PBEsol gives MgScPd4Ga2 (R-3m, No. 166) a bulk modulus of 141 GPa.
HSE06 gives Ta5Nb (R-3m, No. 166) a bulk modulus of 205 GPa.
HSE06 predicts that Cs2AsPS6 (Imm2, No. 44) has a bulk modulus of 7 GPa.
PET-OMAD-S (machine-learned potential) gives zinc-blende GeC (F-43m, No. 216) a bulk modulus of 177 GPa.
vdW-DF-cx gives Cs2NbCl4Br2 (I4/mmm, No. 139) a bulk modulus of 19 GPa.
PET-OMat-S (machine-learned potential) predicts that HfCo2Al5 (I4/mmm) has a bulk modulus of 126 GPa.
PET-OMat-S (machine-learned potential) predicts that GdCoBC (Cc) has a bulk modulus of 148 GPa.
PET-OMAD-S (machine-learned potential) gives K2SCl6 (C2/m) a bulk modulus of 16 GPa.
PET-OMat-S (machine-learned potential) gives Ga13CN (R3m, No. 160) a bulk modulus of 59 GPa.
PET-OMat-S (machine-learned potential) gives Hf2ZrPdNiCuAl3 (Pm, No. 6) a bulk modulus of 126 GPa.
PET-OMat-S (machine-learned potential) predicts that Ag12InSn2 (I4/m, No. 87) has a bulk modulus of 79 GPa.
PET-OMAD-S (machine-learned potential) predicts that Sc4Ge3 (I-43d, No. 220) has a bulk modulus of 81 GPa.
PET-OMat-S (machine-learned potential) gives ScPd14Zn (P4/mmm) a bulk modulus of 151 GPa.
SevenNet-l3i5 (machine-learned potential) predicts that Y2Pt4InGa (P-3m1, No. 164) has a bulk modulus of 121 GPa.
PBEsol predicts that ZrCuGe (P4/nmm) has a bulk modulus of 149 GPa.
SevenNet-l3i5 (machine-learned potential) gives Hf3Zr5C4S2O2 (Pm) a bulk modulus of 192 GPa.
r²SCAN predicts that Rh4Ni2In2BC (I4/mmm, No. 139) has a bulk modulus of 212 GPa.
PBEsol predicts that TiTcPtAl (F-43m, No. 216) has a bulk modulus of 224 GPa.
PBEsol gives L12 Ni3Ge (Pm-3m) a bulk modulus of 217 GPa.
PET-OMat-S (machine-learned potential) gives V2NbTa2C5 (I4/mmm, No. 139) a bulk modulus of 294 GPa.
PET-OMat-S (machine-learned potential) gives Y5Bi4S (I4/m) a bulk modulus of 57 GPa.
PET-OMat-S (machine-learned potential) predicts that Zr3TiTa4Ge4 (Amm2, No. 38) has a bulk modulus of 148 GPa.
PBEsol gives BaSrCa4P4 (C2/m, No. 12) (remark: doubtful: it relaxed to a cell whose proportions differ from the given one's by over 8%) a bulk modulus of 43 GPa.
EAM (force field) gives Ti6CoCu5 (C2/m, No. 12) a bulk modulus of 117 GPa.
PET-OMat-S (machine-learned potential) predicts that Ag3PTe2S2 (Pc, No. 7) has a bulk modulus of 27 GPa.
PBEsol predicts that Hf3Co2Ga4 (P-6, No. 174) has a bulk modulus of 153 GPa.
PET-OMAD-S (machine-learned potential) predicts that In5AlP6 (R3, No. 146) has a bulk modulus of 67 GPa.
PET-OMat-S (machine-learned potential) predicts that Sc2V2AsP3O16 (Cm, No. 8) has a bulk modulus of 91 GPa.
SevenNet-0 (machine-learned potential) gives Co3Ga2Al2 (R-3m, No. 166) a bulk modulus of 152 GPa.
PET-OMat-S (machine-learned potential) gives Sc2TaBC (C2, No. 5) a bulk modulus of 114 GPa.
PBEsol predicts that Zr3Cr2N5 (C2/m, No. 12) has a bulk modulus of 255 GPa.
PBEsol gives Mg4HgSeTe4 (Imm2, No. 44) a bulk modulus of 39 GPa.